First-principles data

At the PBE+D3(BJ) level, W2TaReS8 [P-6m2] (-2% uniaxial strain along [11-20]) shows a DOS within ~0.4 eV of EF of 0.367 states/eV per atom, a spin polarization ratio near the Fermi energy of 12.91 %, a maximum site-projected spin moment of 0.389 μ_B, an E_strained − E_unstrained of 4.121 meV atom⁻¹ and a uniaxial stress σ (positive in tension) of -3.700 GPa.
At the LDA level, Hf2Zr2Se5Te3 [Pm] (+2.4% biaxial strain in the (100) plane, other dimensions held) shows a DOS within ~0.4 eV of EF of 0.199 states/eV per atom.
According to r²SCAN, Hf2ZrNbO8 [P-4m2] (+1.5% uniaxial strain along [110], other dimensions held) (remark: doubtful: the average over energy may be far from the value at the Fermi level itself, and can even change the other way) has a DOS within ~0.4 eV of EF of 0.254 states/eV per atom.
According to optB88-vdW, TaNb5N6 [P-6m2] has a DOS within ~0.4 eV of EF of 0.145 states/eV per atom.
According to r²SCAN, Mo2VN3 [Cmc21] has a DOS within ~0.4 eV of EF of 0.462 states/eV per atom.
According to revTPSS, Mn3IrCu2Al6 [P2/m] (at 4.5 GPa) has a DOS within ~0.4 eV of EF of 0.433 states/eV per atom, a spin polarization ratio near the Fermi energy of -15.92 % and a maximum site-projected spin moment of 2.189 μ_B.
At the LDA level, ordered Ta0.5Nb0.5N [P2/m] shows a DOS within ~0.4 eV of EF of 0.420 states/eV per atom.
According to GGA-PBE, PtCo7Ge7Si [Cm] has a DOS within ~0.4 eV of EF of 0.588 states/eV per atom.
According to LAK, AlGaNSb [Pc] has a DOS within ~0.4 eV of EF of 0.074 states/eV per atom.
According to r²SCAN, Nb6SiC2N3 [Amm2] (+1.6% uniaxial strain along [001], other dimensions held) has a DOS within ~0.4 eV of EF of 0.489 states/eV per atom, an E_strained − E_unstrained of 2.924 meV atom⁻¹ and a uniaxial stress σ (positive in tension) of 4.865 GPa.
At the rSCAN level, Pb2FeNbO6 [Fm-3m] (no spin) (remark: doubtful) shows a DOS within ~0.4 eV of EF of 0.425 states/eV per atom.
At the GGA-PBEsol level, YIn2 [P4/nmm] shows a DOS within ~0.4 eV of EF of 0.580 states/eV per atom.
According to vdW-DF2, Au5Cu3Sn8 [P2/m] (-1% uniaxial strain along [001]) has a DOS within ~0.4 eV of EF of 0.452 states/eV per atom.
At the GFN1-xTB (tight binding) level, WSi3C4 [P3m1] (+2.25% biaxial strain in the (0001) plane) shows a DOS within ~0.4 eV of EF of 0.207 states/eV per atom.
At the LDA level, WTi3O8 [C2/m] (+2% biaxial strain in the (001) plane) shows a DOS within ~0.4 eV of EF of 0.588 states/eV per atom and a maximum site-projected spin moment of 0.000 μ_B.
At the vdW-DF-cx level, Ge3Ga2Te6 [R3m] (+2% biaxial strain in the (0001) plane) shows a DOS within ~0.4 eV of EF of 0.342 states/eV per atom, an E_strained − E_unstrained of 5.923 meV atom⁻¹ and an avg. in-plane stress (+ = tension) of 1.654 GPa.
At the SCAN level, Ni4Sb3S5 [R3] (on the lattice of Ni4As3S5) shows a DOS within ~0.4 eV of EF of 0.472 states/eV per atom.
At the r²SCAN level, CrNbAs2Cl2 [P2/m] shows a DOS within ~0.4 eV of EF of 0.569 states/eV per atom and a maximum site-projected spin moment of 2.714 μ_B.
According to PBE+D3, Si6C5Ge [Cm] has a DOS within ~0.4 eV of EF of 0.084 states/eV per atom.
At the GGA-PBEsol level, AuPdSn2 [P-31m] (at 6 GPa) (remark: doubtful) shows a DOS within ~0.4 eV of EF of 0.331 states/eV per atom.
According to LDA, Ti2TaNi6Pt3 [Pmm2] has a DOS within ~0.4 eV of EF of 0.574 states/eV per atom.
At the GGA-PBE level, Hf5ZrN6 [P-62m] (+0.75% uniaxial strain along [0001]) shows a DOS within ~0.4 eV of EF of 0.273 states/eV per atom, an E_strained − E_unstrained of 1.042 meV atom⁻¹ and a uniaxial stress σ (positive in tension) of 3.590 GPa.
According to LDA, PbSi5Ge4C2 [Cm] (+1.5% biaxial strain in the (001) plane) has a DOS within ~0.4 eV of EF of 0.118 states/eV per atom.
At the r²SCAN level, ordered ZrS1.25Se0.25Te0.5 [P3m1] (at 2 GPa) shows a DOS within ~0.4 eV of EF of 0.387 states/eV per atom.